Ba6MgPbO2 in Fm-3m, -1% equibiaxial strain in (001) | r²SCAN+rVV10 | DOS near E_F (about ±0.2 eV) 0.862 states/eV per atom | energy difference ΔE with respect to the unstrained lattice 1.173 meV per atom | direction-averaged in-plane stress σ_ip (positive for tension) -0.602 GPa
Mg2HfPb in P4/mmm, shear strain of +4.5% between the [100] and [001] directions | MS0 | DOS near E_F (about ±0.2 eV) 0.452 states/eV per atom | Fermi velocity averaged over the Fermi surface 6.071 10⁵ m/s | energy difference ΔE with respect to the unstrained lattice 6.714 meV per atom | shearing stress (τ) 2.186 GPa
TaMoRu3Co3 in P-4m2 | TPSS | DOS near E_F (about ±0.2 eV) 0.902 states/eV per atom
FeNi2Pd2Cu3 in P4mm | PBEsol+SOC | DOS near E_F (about ±0.2 eV) 0.483 states/eV per atom | maximum site-projected spin moment 2.979 μB | largest single-atom μ_orb (magnitude) 0.061 μB
B1 tantalum carbide, +0.8% axial strain in the [110] direction | DFT-LDA | DOS near E_F (about ±0.2 eV) 0.315 states/eV per atom | Fermi velocity averaged over the Fermi surface 9.483 10⁵ m/s
SrMg2Hg6 in Immm | r²SCAN+SOC | DOS near E_F (about ±0.2 eV) 0.335 states/eV per atom
Rh2Cu in P2/m | DFT (PBEsol) | DOS near E_F (about ±0.2 eV) 1.375 states/eV per atom
ordered Hf1.5Ti0.5CrSi2 in Amm2, -1% axial strain in the [100] direction | DFT (PBEsol) | DOS near E_F (about ±0.2 eV) 0.490 states/eV per atom | energy difference ΔE with respect to the unstrained lattice 0.938 meV per atom | σ (uniaxial, tension positive) -1.985 GPa
TiPdHg2 in P4/mmm | r²SCAN+SOC (remark: not the ground state) | DOS near E_F (about ±0.2 eV) 0.807 states/eV per atom | maximum site-projected spin moment 1.328 μB | largest single-atom μ_orb (magnitude) 0.016 μB
Au4AgCuAl2 in R-3m, shear strain of +6.75% between the [11-20] and [1-100] directions | r2SCAN meta-GGA | DOS near E_F (about ±0.2 eV) 0.248 states/eV per atom | energy difference ΔE with respect to the unstrained lattice 9.517 meV per atom | shearing stress (τ) 2.657 GPa
BaCo2Si in P6_3/mmc, (0001) plane strained biaxially by -3.6%, remaining dimensions unchanged | DFT (PBEsol) | DOS near E_F (about ±0.2 eV) 1.141 states/eV per atom | spin polarization near the Fermi level -48.87 % | maximum site-projected spin moment 0.425 μB | MAE density (easy axis if positive) -0.218 MJ/m³ | μ_orb of the most magnetic element 0.017 μB | energy difference ΔE with respect to the unstrained lattice 41.74 meV per atom
Pt3AgCu4 in Pmm2 | SG4 | DOS near E_F (about ±0.2 eV) 0.497 states/eV per atom
Sc2IrCo in P4/mmm | WC | DOS near E_F (about ±0.2 eV) 0.366 states/eV per atom | Fermi velocity averaged over the Fermi surface 4.986 10⁵ m/s | spin polarization near the Fermi level 41.14 % | maximum site-projected spin moment 0.453 μB
TaGe in Immm | r2SCAN meta-GGA | DOS near E_F (about ±0.2 eV) 0.207 states/eV per atom | Fermi velocity averaged over the Fermi surface 4.256 10⁵ m/s | relative energy vs. the P213 polymorph 70.46 meV per atom
Ba3Ag3AuIn2 in Cm | DFT-LDA | DOS near E_F (about ±0.2 eV) 0.665 states/eV per atom
D022 VNi3 in I4/mmm | DFT (PBEsol) | DOS near E_F (about ±0.2 eV) 0.659 states/eV per atom | Fermi velocity averaged over the Fermi surface 2.751 10⁵ m/s